Computed values

Formula; Symmetry; System; Method; Remark; Result
amorphous multicomponent oxide with In, Ga and Zn cations in a mole ratio of 4:1:1; -; "In atom (bonded to 6 O; 3.58 Å from the defect) at an O vacancy holding two H (charge 0; as two H on metals; the missing O was bonded to 3 In and 1 Zn; nearest metals In at 2.1 Å, In at 2.1 Å, In at 2.1 Å, In at 3.3 Å and In at 3.8 Å)"; r²SCAN; "such values missed their lab check, which had only other elements; a learned potential made the glass; includes a lasting rearrangement of the glass"; "¹¹⁵In quadrupolar coupling constant C_Q 127 MHz; EFG asymmetry parameter η 0.70"
In–As bond cleavage in In(OH)2(H2O)-AsH2 (InAs cluster model) by acetic acid in aqueous solution; -; microsolvated by 3 additional H2O, etchant at 1 M, associative route (new group binds the metal first), not the lowest identified; ωB97M-V/SMD//B3LYP-D4; "this method missed its lab check; the vibrations don't confirm a saddle; the metal has fewer neighbors than in many solids, so may react far more easily than its film; the metal may hold too few waters; ωB97M-V's barriers on metals are below measured ones"; largest free energy barrier at 25 °C measured from the reactants or any preceding minimum 105.9 kJ mol⁻¹
amorphous Ga2O3; -; "Ga atom (with a share of the trapped electrons; neighbours O at 1.88, 1.94 and 1.95 Å; nearest metal Ga at 2.43 Å; 3.97 Å from the defect) at interstitial H (charge -1; as a hydroxyl; nearest metals Ga at 2.4 Å, Ga at 2.4 Å, Ga at 2.5 Å, Ga at 2.8 Å and Ga at 3.2 Å)"; r²SCAN; "a learned potential made the glass; metals trap two of the electrons, and in HSE06 such forms are almost never as stable as charge +1; includes a lasting rearrangement of the glass"; gain ΔN_s in sphere-integrated s-state occupation, referenced to the same atom in the defect-free system 0.12
the gas-phase dissociative electron attachment e⁻ + CoCl(OH) → CoCl⁻ + OH; -; -; CCSD(T)//ωB97X-D3(BJ); not checked against measurements; thermochemical threshold E_th(0 K) 2.83 eV
ruthenium; No. 225; Mn_Ru at the ISF on the (111) plane; r²SCAN; not checked against measurements; "segregation energy at the site closest to the fault plane (negative = bound) 0.196 eV; E_seg at the most stable site near the fault, negative for binding -0.057 eV"
Si(100)(2×1)-H, one H atop each dimer atom; -; "etch step (*Ge)(*Si)(*SiH)SiF + HF(g) → (*Si)(*SiH)SiF2 + *GeH (HF breaking the Si-Ge back bond; Ge in place of one of the site's Si neighbours), 1.18 nm² surface cell"; r²SCAN+rVV10; not checked against measurements; "adsorption energy before reaction (negative if bound) -0.38 eV; reaction energy with the separated reactants as the zero of energy -0.72 eV"
single-silanol-terminated (101) surface of α-cristobalite SiO2 with a hydroxyl density of 4.9 nm⁻²; -; etch step (*O)3SiCl + HF(g) + H2O(g) → (*O)2SiClF + *OH + H2O(g) (HF breaking the Si-O back bond, with H2O as the proton's relay), 1.63 nm² surface cell; r²SCAN+rVV10; -; "Si-F distance at the transition state (a bond that the reaction forms) 1.71 Å; O-H distance at the transition state (a bond that the reaction forms, shorter of two) 0.99 Å; O-H distance at the transition state (a bond that the reaction forms, longer of two) 1.86 Å; fluorine–hydrogen separation in the transition state for the bond that breaks 1.69 Å; oxygen–hydrogen separation in the transition state for the bond that breaks 1.00 Å; silicon–oxygen separation in the transition state for the bond that breaks 1.76 Å"
the gas-phase abstraction SiHCl3 + NH2 → SiCl3 + NH3; -; -; transition-state theory with Eckart tunneling on ωB97M-V//ωB97X-D3(BJ); -; "log₁₀ reaction probability per collision (100 °C, high-pressure limit) -5.5; log₁₀ reaction probability per collision (200 °C, high-pressure limit) -5.1; log₁₀ reaction probability per collision (300 °C, high-pressure limit) -4.8; log₁₀ reaction probability per collision (400 °C, high-pressure limit) -4.6"
bare β-Si3N4(0001); -; "Cl atom (in Cl3Hf; bonded to Hf, and to Si of the surface; one of 3 alike) of the adsorbed product of the step HfCl4 → HfCl3* + Cl*, coverage 0.67 per nm²"; PBEsol ΔSCF on r²SCAN+rVV10 geometries; "its lab check passed, but had no case like this; the surface is metastable, as it has a lower form; the product may have lower forms"; Cl 2p3/2 XPS binding energy referred to the vacuum level of the surface before adsorption and calibrated to a single measured peak 205.94 eV
gas-phase reaction NiCl2(tmeda) → NiCl2 + tmeda; -; tmeda: tetramethylethylenediamine; PBE0-D3(BJ); -; "reactant Ni-N distance to the leaving group 2.087 Å; total Wiberg-Mayer bond index to the leaving ligand 0.55; Bader fragment charge of the leaving ligand before dissociation 0.27 e; vertical electronic dissociation energy (unrelaxed fragments) 301 kJ mol⁻¹"
clean C54-TiSi2(001); -; "tricarbonyl(trimethylenemethane)ruthenium adsorbed on a full inhibitor layer of pyridine (bound by pyridine → C5H4N* + H*; 3.8 per nm²), less one molecule per cell,, 1.57 nm² supercell"; optB88-vdW//r²SCAN+rVV10; "not checked against measurements; the slab has a lower form"; E_ads of the molecule (negative = bound) -0.83 eV
gaseous MoH2F2⁻; -; quartet, anion of: difluorodihydridomolybdenum; PBE0-D3(BJ)//ωB97X-D3(BJ); a ground state's spin is unsure; change in electronic energy from quartet to doublet 0.24 eV
gaseous ZnMe2(SMe2); -; name: (dimethyl sulfide)dimethylzinc; B2GP-PLYP-D3(BJ)//ωB97X-D3(BJ); "not checked against measurements; the ion is at best metastable; a dipole-bound anion wouldn't show in this basis"; electron affinity (adiabatic, anion in loosely held pieces) 0.02 eV
Al at the Σ9 (114)[1-10] symmetric tilt grain boundary in fcc Rh; -; one solute atom per 1.23 nm²; r²SCAN; "not checked against measurements; the host has moments that may be an artifact; the fracture surfaces are metastable"; free surface segregation energy E_seg (bulk Rh substitutional reference, most stable site on either fracture surface, exothermic negative) -0.45 eV
P21/c phase of Hf0.75Zr0.25O2; -; relaxed lattice parameters and positions (zero stress), one Hf24Zr8O64 SQS, no configurational averaging; HSE; -; "shortest lattice parameter of the pseudocubic cell 5.133 Å; intermediate pseudo-cubic cell parameter 5.180 Å; largest pseudocubic lattice parameter 5.307 Å"
an adlayer of MoCp on Si-terminated Mo3Si(110); -; 1.35 nm² cell; optB88-vdW//rev-vdW-DF2; "not checked against measurements; a forced packing, past saturation"; average formation energy per adsorbed species at 5.2 per square nanometre, referred to solid molybdenum and the gases CH4 and H2 5.64 eV
the second intermediate in the aqueous cleavage of the Si-O bond of SiF2-O in the ring SiF2O(SiH2O)3 (a cluster model of SiO2) by F⁻; -; "3 further explicit waters, etchant at 1 mol/L, associative path; at this point: adduct"; ωB97M-V/SMD//B3LYP-D4; -; "WBI of the Si–O bond to the leaving group 0.54; IAO net charge q(Si) of the central atom 1.93 e; IAO partial charge of the leaving oxygen atom -1.01 e"
surface step CH3CH2CH2CH(ads) → CH3CH2CH2C(ads) + H(ads) on CsCl-structured RuSi(110) with mixed Ru/Si termination; -; -; RPBE//rev-vdW-DF2; -; transition-state energy relative to the adsorbed reactant 0.24 eV
H-elimination step cyclo[C(CH)CHCHCHCH]* → cyclo[C(C)CHCHCHCH]* + H* on an Ir(211) slab; -; -; RPBE//rev-vdW-DF2; not checked against measurements; reaction energy with each species adsorbed separately -0.47 eV
gas-phase reaction IrCl(CO)3 → IrCl(CO)2 + CO; -; -; CCSD(T)//PBE0-D3(BJ); not checked against measurements; reaction enthalpy Δ_rH at T = 298 K 136.5 kJ mol⁻¹
reaction CHCHC(O)CCHC* + O* → CCHC(O)CCHC* + OH* on the Mo(110) surface; -; -; harmonic transition-state theory on rev-vdW-DF2; this method missed its lab check on barriers; "log10 of the forward rate coefficient in s⁻¹ per surface site at 200 °C, for unit coverages of the reactants -2.2; log10 of the forward rate coefficient in s⁻¹ per surface site at 300 °C, for unit coverages of the reactants 0.5; log10 of the forward rate coefficient in s⁻¹ per surface site at 400 °C, for unit coverages of the reactants 2.4; log10(k_rev/s⁻¹) at 300 °C, per site at unit coverages 8.7"
one Ag atom in Cu(100) (substitutional site, top surface layer); -; -; BEEF-vdW on rescaled rev-vdW-DF2 geometries; the same calculation in rev-vdW-DF2 missed its lab check on pure metals; "Ag_Cu defect formation energy with chemical potentials from solid Ag and solid Cu -0.13 eV; E_segr from a like site at 5.4 Å depth to this site (negative if exothermic) -0.56 eV"
O vacancy near the interface of Hf0.5Zr0.5O2/SiO2 on the Si(001) substrate; -; 4.6 Å into the amorphous Hf0.5Zr0.5O2 from interface 2, the first interface of SiO2 with Hf0.5Zr0.5O2, total charge +1, reaction: H in the O vacancy → the vacancy + H on a nearby anion; r²SCAN; "one path at one site in one model; an end point may not be fully relaxed; the end differs between HSE06 and r2SCAN; not checked against measurements"; reverse barrier 0.31 eV
gaseous OsCp; -; name: (cyclopentadienyl)osmium; binary-encounter-Bethe (BEB) theory on Hartree-Fock orbitals with an ωB97M-V threshold; "not checked against measurements; Hartree-Fock's electronic state may differ from DFT's; a structure keeps a stray imaginary mode"; "ionization rate constant K_iz for Maxwellian electrons at T_e = 2 eV 2.2e-15 m³/s; ionization rate constant K_iz for Maxwellian electrons at T_e = 3 eV 9.5e-15 m³/s; ionization rate constant K_iz for Maxwellian electrons at T_e = 5 eV 3.9e-14 m³/s; ionization rate constant K_iz for Maxwellian electrons at T_e = 10 eV 1.5e-13 m³/s"
CaTiO3 perovskite; -; (111) film at +2% biaxial strain, space group Pc, pseudocubic axes a ≤ b ≤ c; PBEsol on r²SCAN+rVV10 geometries; this method missed its lab check; "a-axis high-frequency permittivity ε_∞ 6.16; ε_∞ along b 6.16; optical permittivity ε_∞ along c 6.00"
SrTiO3 (perovskite, 4 f.u. cell, 1 La in place of Sr, 1 Al in place of Ti); -; lowest-energy config. found, fully strained (001) epi film on SrVO3, SG P2; r²SCAN+rVV10; "not checked against measurements; for one orientation of the dopants"; "average Sr bond length 2.695 Å; minimum Sr bond distance d_min 2.580 Å; effective coordination number (ECoN) of Sr 11.1; Δr_max(Sr) from the ideal site 0.09 Å; average La bond length 2.653 Å; minimum La bond distance d_min 2.538 Å"
hydroxylated m-HfO2(-111) [2.3 terminal + 2.3 bridging OH nm⁻², 3.1 OH nm⁻² → Cl]; -; 1.31 nm² surface cell; rev-vdW-DF2//r²SCAN+rVV10; -; change in the vacuum level from the unmodified surface, with potentials aligned deep in the slab 0.55 eV
amorphous InGaZnO4; -; "O atom (bonded to 1 In, 1 Ga and 2 Zn; 3.26 Å from the defect) at an O vacancy holding one H (charge -1; as H on metal; the missing O was bonded to 2 Ga and 2 Zn; nearest metals Zn at 2.0 Å, Ga at 2.0 Å, Zn at 2.0 Å, Ga at 2.4 Å and Zn at 3.3 Å)"; LAK on r²SCAN geometries; "such values missed their lab check; a learned potential made the glass; metals trap two of the electrons, and in HSE06 such forms are almost never as stable as charge +1"; ¹⁷O quadrupolar coupling constant C_Q -2.17 MHz
amorphous multicomponent oxide with In, Ga and Zn cations in a mole ratio of 3:1:2; -; "12 O atoms (those within 4 Å of the defect) at an O vacancy (charge 0; the missing O was bonded to 3 In and 1 Zn; nearest metals Zn at 1.6 Å, In at 1.9 Å, In at 2.5 Å, In at 2.9 Å and In at 3.1 Å)"; r²SCAN; "not checked against measurements; a learned potential made the glass; it may ionize in a larger cell"; mean O 1s binding energy shift in the initial-state approximation, relative to the same atoms without the defect -0.06 eV
amorphous multicomponent oxide with In, Ga and Zn cations in a mole ratio of 2:1:3; -; O atom (bonded to 2 In and 2 Zn at 1.91 to 2.43 Å), pristine, quenched model 1; HSE06 on r²SCAN geometries; "such values missed their lab check; a learned potential made the glass"; ¹⁷O quadrupolar coupling constant C_Q -1.51 MHz
free-standing pentagonal PdSe2 ML with F on one Se site; -; -; r²SCAN+rVV10; not checked against measurements; formation enthalpy of the neutral defect with respect to F2(g) and Se(s) -0.88 eV
bare alpha-Al2O3 (0001); -; "surface O atom (bonded to 3 Al, and to Cl of the adsorbate; 0.1 Å below the adsorbate-free surface's top heavy atom) beside reacted Cl2 (split into Cl (on O) and Cl (on Al)), coverage 0.73 × 10¹⁴ cm⁻²"; r²SCAN on r²SCAN+rVV10 geometries; "other products may be lower; less sure, as electrons probably drifted into a level that the hole pulls down"; atoms-in-molecules (AIM) charge on O with the core vacancy present and its charge counted -0.74 e